DFT-r2SCAN predicts that Si located at the Σ5 (001) twist grain boundary of bcc W (in the boundary plane on an W site, 1 solute per 1.00 nm²) (remark: this method missed its lab check) has a segregation energy from a substitutional site in bulk W (negative if bound) of -1.63 eV.